Simulation summary

We ran HSE06 (partly with r²SCAN force constants) + T-matrix and Boltzmann transport on the point defect Sn_Ga in AsGa (charge state +1, free-carrier scattering neglected, defect concentration 1 × 10²⁰ cm⁻³, T = 300 K, RTA) (remark: the same calculation in r2SCAN missed its lab check on dopants that give free carriers; the defect's scattering is probably a little low) and found that its frequency at which the cumulative κL reaches 50% of its total is 1.7 THz and its phonon mean free path Λ corresponding to a normalized cumulative thermal conductivity of 50% is 200 nm. We ran HSE06 + one-dimensional multiphonon theory on the point defect Mn_Si in Si (spin-polarized, total moment 3 μB at charge state 0 and 4 μB at charge state -1) (remark: may be a broken-symmetry spin state; from an extrapolated curve; other routes probably dominate; such values missed their lab check badly, and real capture can be far faster) and found that its hole-capture cross section of the -1 charge state at 150 K, direct multiphonon process is 3.6e-24 cm², its hole-capture cross section of the -1 charge state at 450 K, direct multiphonon process is 1.4e-19 cm², its direct multiphonon rate coefficient for hole capture at T = 300 K into the defect with initial charge q = -1 is 4e-14 cm³/s and its apparent activation energy Eσ for hole capture at charge -1, from the cross-section near 300 K is 0.26 eV. When Mo_2 cluster on monolayer WSe2 (lowest-energy structure found, unreacted with the surface) is calculated with r²SCAN+rVV10 (remark: this method missed its lab check; rests on an intact structure that is metastable against reacting with the surface), the binding energy per atom relative to isolated adatoms (positive = bound) is 1.12 eV, the adatom detachment energy (one atom, final state an isolated adatom) is 2.23 eV, the ΔE per atom relative to bulk metal is 4.15 eV and the mean adsorption energy per atom relative to free atoms (positive = exothermic) is 1.84 eV. We ran HSE06 hybrid DFT on O vacancy with added N near the amorphous HfO2/amorphous InGaZn4O7 interface (depth in a-InGaZn4O7 = 1.8 Å, relative to interface 1) (remark: one site in one model; a metastable level; the glass itself may hold the carrier; this method missed its lab check) and found that its (0/-1) charge transition level above the VBM of amorphous InGaZn4O7 is 2.05 eV. When polar orthorhombic Hf0.5Zr0.5O2 (space group 29) with cation-site Ba at 3.12% and compensating O vacancies on 1.56% of the O sublattice ((001) film, biaxial strain ε = -1%, one quasi-random cation arrangement in a Zr16Hf15BaO63 cell) is calculated with DFT (PBEsol) (remark: not checked against measurements), the cell parameter a is 5.210 angstrom, the b-axis length is 4.987 angstrom and the c-axis lattice constant is 5.118 angstrom. We ran optB88-vdW//r²SCAN+rVV10 on MoO2Cl2 adsorbed on a full inhibitor layer of aniline (bound by aniline + OH* → C6H6N* + H2O; 4.5 per nm²), less one molecule per cell, on amorphous Al2O3 surface with an OH density of 7.2 nm⁻² (1.11 nm² supercell) (remark: not checked against measurements; one patch of a glass that a learned potential made; the slab has a lower form) and found that its energy of molecular adsorption, with negative values meaning bound is -0.68 eV. We ran r²SCAN+rVV10 on Cl adsorbed on clean TiN(100), coverage 2.8 nm⁻² (0.71 nm² surface cell) and found that its work function Φ is 5.19 eV and its shift in work function (ΔΦ) caused by the surface modification is 2.39 eV. We ran r2SCAN meta-GGA on an O atom (bonded to 1 In, 1 Ga and 2 Zn; 3.17 Å from the defect) at an O vacancy holding one H (charge +1; as H on metal; the missing O was bonded to 1 In, 1 Ga and 2 Zn; nearest metals Zn at 1.9 Å, In at 2.0 Å, Ga at 2.9 Å, Zn at 3.5 Å and Zn at 3.6 Å) in amorphous indium gallium zinc oxide with an atomic ratio of In:Ga:Zn = 5:1:6 (remark: not checked against measurements; a learned potential made the glass; includes a lasting rearrangement of the glass; without the cell's charged background, about 0.2 eV higher per unit of positive charge; with the core hole its sign may differ) and found that its O 1s binding energy shift without final-state effects, relative to the O average in the defect-free film is 0.00 eV and its initial-state O 1s core-level binding energy shift relative to the same atom in the defect-free structure is -0.01 eV. When Cl on O's site in amorphous In-Ga oxide (In:Ga = 2:1) (at an O site originally bonded to In at 2.16 Å, In at 2.17 Å, In at 2.25 Å, In at 2.30 Å) is calculated with HSE06 hybrid DFT (remark: a learned potential made the glass; not checked against measurements; one site in one model; may include the glass's own relaxation), the trap depth Ec − Et (1-/1+) is -1.22 eV. We ran r²SCAN+rVV10//rev-vdW-DF2 on CH2CCHC on Ru(10-15) (remark: the same calculation in rev-vdW-DF2 missed its lab check) and found that its E_f (vs. CH4(g), H2(g)) is 3.31 eV. We ran B2GP-PLYP-D3(BJ)//ωB97X-D3(BJ) on the gas-phase dissociative ionization e⁻ + SiMe2Cl → SiMeCl + CH3⁺ + 2 e⁻ (remark: not checked against measurements) and found that its thermodynamic threshold energy at 0 K is 12.18 eV. When the gas-phase bond fission of TiH3(SH) yielding TiH2(SH) + H is calculated with r²SCAN-D4//ωB97X-D3(BJ) (remark: not checked against measurements), the bond dissociation energy at 0 K is 2.43 eV.